1. short-circuited IrO2(100)/Hf0.5Zr0.5O2(001)/IrO2(100) capacitor with a polar Pca2_1 film and O-terminated electrodes, 8 cation planes thick, ordered alloy, rutile IrO2 strained to fit the film, abrupt single-domain model, polarization counted from cubic fluorite, with 1 O added for each outermost cation at its top interface, polarized away from the top interface, at the interface that the polarization points away from: r²SCAN+rVV10 (remark: not checked against measurements; the film became distorted at an interface; the film reconstructed here) areal density of contacts from the film's Hf to the electrode's O 1.3 per nm², shortest length of contacts from the film's Hf to the electrode's O 2.26 Å, mean length of contacts from the film's Hf to the electrode's O 2.26 Å, areal density of contacts from the film's Zr to the electrode's O 3.8 per nm², shortest length of contacts from the film's Zr to the electrode's O 2.27 Å, mean length of contacts from the film's Zr to the electrode's O 2.49 Å